First-principles data

LaAgOSe (P4/nmm); MACE-MPA-0 (machine-learned potential); lowest optical-branch frequency at the BZ center (negative for an imaginary mode) 39.90 cm⁻¹
Na2H2ClF3 (Pm), +1.5% isotropic strain within the (001) plane; HSE06 hybrid DFT; lowest optical-branch frequency at the BZ center (negative for an imaginary mode) 59.88 cm⁻¹
CsMgAgSe2 (Cmme); optPBE-vdW; transverse sound velocity v_t of the polycrystalline aggregate 1.435 km/s; Debye temperature (elastic) 151.7 K
Sc3CuO (Pm-3m); vdW-DF-C09 (remark: without LO-TO splitting); highest Γ-point phonon frequency 533 cm⁻¹
HgZn4Te5 (I-4m2), pressurized to 8 GPa; Stillinger-Weber (force field); lowest optical-branch frequency at the BZ center (negative for an imaginary mode) 45.44 cm⁻¹
Au3Al2 (I4/mmm); GGA-PBEsol; c-axis resistivity scaling figure of merit (ρ_0λ) 26.77 10⁻¹⁶ Ω m²
AgZn2GaSe4 (I-42m), +1.2% [110] uniaxial strain; r2SCAN+D4; calculated band gap 1.29 eV
hexagonal boron nitride, sheared by +2.4% between the [11-20] and [0001] axes; HSE06 hybrid DFT (remark: doubtful: the step to a band edge, which was taken from another method's bands, may not hold here); calculated band gap 5.54 eV [lab value: unstrained BN (hexagonal, P63/mmc): band gap 5.97 eV (bulk)]
Sn2Ge2S3Se (Cm), +1% biaxial strain in the (001) plane; GGA-PBEsol; strain energy 1.129 meV atom⁻¹; mean in-plane normal stress in the tension-positive convention 0.789 GPa
Zr3CdC (Pm-3m); r2SCAN-L; D(E) averaged from about 0.2 eV below to about 0.2 eV above E_F 0.547 states/eV per atom
Al3B2As5 (R3m), -2.4% biaxial strain in the (10-10) plane; GGA-PBEsol (remark: without LO-TO splitting); highest Γ-point phonon frequency 680 cm⁻¹
ScSbO4 (Cmmm); r2SCAN meta-GGA; direction-averaged hole mass m_h (harmonic mean) 1.688 m0; VRH shear modulus G 100.3 GPa; E_Hill 256.7 GPa; Poisson's ratio (Voigt–Reuss–Hill average) 0.280; longitudinal sound velocity v_l (polycrystalline) 7.825 km/s
MoTiCN (R3m), at 7.5 GPa; r2SCAN meta-GGA; calculated band gap 0.00 eV
Mg5NbO6 (C2/m); vdW-DF2 (remark: doubtful: a missing or small moment may come from starting with too little spin, or none); D(E) averaged from about 0.4 eV below to about 0.4 eV above E_F 0.618 states/eV per atom
TaNi5 (P-62m); GGA-PBEsol; heat of formation -0.24 eV/atom
Cd2Hg2Se3Te (Pm); Stillinger-Weber (force field); cell volume per atom 29.2 Å³ per atom
Ti4Zn (I4/mmm); r2SCAN meta-GGA; cell volume per atom 16.6 Å³ per atom
Hf3ZrO8 (P-4m2), -1.5% biaxial strain in the (100) plane; PBE0-1/3; calculated band gap 7.54 eV
Cd3ZnTe4 (Amm2), +1.5% uniaxial strain along [100]; GGA-PBEsol; calculated band gap 0.66 eV
Ga2SSe2 (Cm); GGA-PBEsol; cell volume per atom 23.2 Å³ per atom
CH3Cl (Cmc2_1), pressurized to 3 GPa; r2SCAN+D3(BJ); cell volume per atom 9.6 Å³ per atom
TiWAl (I4mm); vdW-DF2; heat of formation -0.15 eV/atom
potassium hexafluoroplatinate(V) (R-3); SevenNet-l3i5 (machine-learned potential); lowest optical-branch frequency at the BZ center (negative for an imaginary mode) 56.02 cm⁻¹
La4Se3O (Pm-3m); GGA-PBEsol; heat of formation -2.03 eV/atom
InGeTe2 (R-3m), +3% biaxial strain in the (0001) plane; PET-OMAD-S (machine-learned potential); strain energy 9.343 meV atom⁻¹; mean in-plane normal stress in the tension-positive convention 1.794 GPa
Ti2Pt (I4/mmm); r2SCAN meta-GGA (remark: without LO-TO splitting); highest Γ-point phonon frequency 331 cm⁻¹
HfSnO4 (P-42_1m); r2SCAN0; calculated smallest direct gap 5.609 eV
In4Ga3P7 (R3m); HSE06 hybrid DFT; calculated band gap 1.50 eV
TaWSe3Te (P3m1), -1.5% isotropic strain within the (0001) plane; r2SCAN+rVV10 (remark: without LO-TO splitting); highest Γ-point phonon frequency 299 cm⁻¹
V5Ag (P2/m); r2SCAN meta-GGA; unit-cell edge length a 4.466 Å; b lattice parameter 3.034 Å; c-axis length 6.531 Å; D_calc 7.238 g cm⁻³; ⟨d_NN⟩ 2.477 Å; mean nearest-neighbour (NN) distance of silver for a coordination number of 14 2.840 Å
LaCo2GeSi (I4mm); AM05; heat of formation -0.71 eV/atom
Ir4Mg3In5 (P-43m); PET-OMat-S (machine-learned potential); cell volume per atom 21.4 Å³ per atom